Computed values

According to r2SCAN, monoclinic RbKSnO₃ in C2/c has a volume of 18.7 Å³/atom. According to r²SCAN+rVV10, tetragonal CdAl₂GeAs₄ in I4̄ has an energy above competing phases of 31 meV/atom.